Calculated properties

Formula; Space group; Case; Functional; Volume [Å^3/atom]
HfZrTi2O8; Imm2; +1.6% biaxial strain in the (001) plane; MACE-MPA-0 (machine-learned potential); 12.1
NaBiS2; R-3m; +2% uniaxial strain along [11-20]; GGA-PBEsol; 23.7